Calculations on a surface Ge atom (bonded to 3 Si, and to C of the adsorbate; 0.5 Å below the adsorbate-free surface's top heavy atom) beside intact adsorbed hexafluoroacetylacetone (enol) on bare Si0.5Ge0.5(100), with buckled dimers (p(2×2)) (coverage 0.82 per nm²) with r²SCAN+rVV10 (remark: one random arrangement of the alloy) yield a distance from Ge to its nearest bonded Si neighbour of 2.39 Å, a maximum Ge–Si bond length of 2.41 Å and a surface–adsorbate Ge–C bond length of 2.03 Å.